PbSe3 (P2_1/m) by r2SCAN+rVV10 → mean Bader basin volume V_Bader of Pb 26.1 Å³, mean Bader basin volume V_Bader of Se 30.7 Å³
GdHCl2 (P6_3/mmc) by r2SCAN+rVV10 → mean Bader basin volume V_Bader of Gd 15.3 Å³, mean Bader basin volume V_Bader of H 7.1 Å³, mean Bader basin volume V_Bader of Cl 28.8 Å³
LaY2InN (P4/mmm) by r²SCAN → mean Bader basin volume V_Bader of La 23.7 Å³, mean Bader basin volume V_Bader of Y 18.2 Å³, mean Bader basin volume V_Bader of In 43.9 Å³, mean Bader basin volume V_Bader of N 16.0 Å³
ScLa2Cs3Se6 (C2/m) by r2SCAN+rVV10 → Sc quadrupolar coupling constant C_Q (absolute value) 1.27 MHz, highest Sc NQR frequency 0.263 MHz